DFT results

cubic hafnium oxide (111)/rhombohedral boron subarsenide (0001) stack by r2SCAN+rVV10 -> interfacial work of separation 2.11 J m⁻², shortest distance across the interface 1.39 angstrom, interfacial dipole -1.20 eV
Fm-3m LiF(100) on R3m BaTiO3(11-20) by r2SCAN+rVV10 -> interfacial work of separation 0.485 J m⁻², shortest distance across the interface 1.96 angstrom, interfacial dipole -0.145 eV